Crystal  Space group  Case  Functional  Remark  Result  lab value
Sc3RuAg2  P4/mmm  +2% [001] uniaxial strain  WC  -  calculated band gap 0.00 eV  -
Ti2CS  R3m  -  DFT-LDA  doubtful: the average over energy may be far from the value at the Fermi level itself, and can even change the other way  D(E) averaged from about 0.2 eV below to about 0.2 eV above E_F 0.157 states/eV per atom  -
MgZr  P4/nmm  -  PBEsol+SOC  -  D(E) averaged from about 0.2 eV below to about 0.2 eV above E_F 0.662 states/eV per atom; average v_F 4.186 10⁵ m/s  -
SrRhGa  P4/nmm  -  HSE  without LO-TO splitting  highest-frequency Γ mode without LO–TO splitting 234 cm⁻¹  -
Ta3NbAs4Se4  Pm  -  MACE-MPA-0 (machine-learned potential)  doubtful: it relaxed to a cell whose proportions differ from the given one's by over 8%  minimum optical phonon frequency ω_min at the Γ point (imaginary modes negative) 56.66 cm⁻¹  -
CdGa2O4  Imma  -  HISS  -  aggregate shear-wave velocity V_S 3.481 km/s; Debye characteristic temperature from elastic data 519.8 K  -
CsNa2Sb  R-3m  -  HSE  -  calculated smallest direct gap 0.850 eV  -
FeSn  Cmmm  -  DFT-LDA  -  D(E) averaged from about 0.4 eV below to about 0.4 eV above E_F 0.811 states/eV per atom; spin polarization P close to the Fermi level -31.11 %; maximum site-projected spin moment 2.287 μ_B  FeSn (B35, P6/mmm): ordered moment = 1.5 μB (for Fe, 77 K)
Y2CBr2  R-3m  -  rVV10  -  minimum optical phonon frequency ω_min at the Γ point (imaginary modes negative) 76.50 cm⁻¹  -
Ba3Sc2Cu2O5S2  I4/mmm  -2.25% [001] uniaxial strain  r²SCAN  -  E(ε) − E(0) 2.032 meV per atom; uniaxial stress σ (positive in tension) -1.731 GPa  -
BaSrBiSbO6  R3  -  r²SCAN  -  ΔH_f -2.22 eV atom⁻¹  -
Cd3Be2S4Se  R3m  -  r²SCAN  -  volume per atom 21.4 Å³ per atom  -
SrPbHf2S4O2  Imm2  -  GGA-PBEsol  -  aggregate shear-wave velocity V_S 2.290 km/s; Debye characteristic temperature from elastic data 280.0 K  -
Fe3Co4Ge  P4/mmm  at 8 GPa  r2SCAN+rVV10  -  D(E) averaged from about 0.2 eV below to about 0.2 eV above E_F 0.319 states/eV per atom; spin polarization P close to the Fermi level -5.58 %; maximum site-projected spin moment 3.065 μ_B  -
ZrTa3Ge2  I4mm  -  GGA-PBEsol  -  second-order elastic constant C33 356.4 GPa; second-order elastic constant C44 56.41 GPa; direction-averaged Drude plasma frequency 3.682 eV; Drude plasma frequency for light polarized in the basal plane 4.203 eV; intraband plasma frequency ω_p (E ∥ c) 2.312 eV; directionally averaged resistivity–mean free path product 20.04 10⁻¹⁶ Ω m²  -
CaPtPb2O6  Cmmm  -  GGA-PBEsol  -  ΔH_f -1.32 eV atom⁻¹  -